chlorine-terminated m-HfO$_{2}$(-111) with a Cl surface density of 9.2 nm⁻², reaction HfI2* + 2 Cl* → Hf vacancy + HfCl2I2(g) at a top Hf atom (originally bonded to 4 O and 3 Cl), 1.31 nm² cell | r2SCAN+rVV10 (remark: not checked against measurements; includes the strain of a crowded layer; may include a rearrangement of the surface) | desorption energy of the etch product: 1.48 eV
α-Al$_{2}$O$_{3}$(0001) slab with a fluorinated surface holding 15.3 F per nm², reaction Al(CH3CN)2* + 3 F* → Al vacancy + AlF3(CH3CN)2(g) at a top Al atom (originally bonded to 3 O and 3 F), 1.37 nm² cell | HSE06-D3(BJ)//r2SCAN+rVV10 (remark: not checked against measurements; a state may be metastable) | desorption energy of the etch product: 2.79 eV
α-AlF3(11-20), reaction Al(NH3)* + 3 F* → Al vacancy + AlF3(NH3)(g) at a top Al atom (originally bonded to 5 F), 1.39 nm² cell | r2SCAN+rVV10 (remark: not checked against measurements) | desorption energy of the etch product: 4.63 eV
β-ZrF4(-111), reaction Zr(CH3)3* + F* → Zr vacancy + ZrF(CH3)3(g) at a top Zr atom (originally bonded to 6 F), 1.80 nm² cell | HSE06-D3(BJ)//r2SCAN+rVV10 (remark: not checked against measurements) | desorption energy of the etch product: 1.81 eV
(100) crystal plane of beta-phase ZrF$_{4}$, as a surface, reaction Zr(OCH3)2* + 2 F* → Zr vacancy + ZrF2(OCH3)2(g) at a top Zr atom (originally bonded to 6 F), 1.54 nm² cell | r2SCAN+rVV10 (remark: not checked against measurements; a state may be metastable) | desorption energy of the etch product: 4.05 eV
(100) HfF$_{4}$ with one additional HfF$_{4}$ unit, reaction HfI* + 3 F* → HfF3I(g) at the added Hf atom (originally bonded to 6 F), 1.52 nm² cell | HSE06-D3(BJ)//r2SCAN+rVV10 (remark: not checked against measurements) | desorption energy of the etch product: 1.79 eV